Sb$_4$SeTe$_5$ (space group P1, No. 1)
functional: LDA
mean atomic volume: 30.4 Å³/atom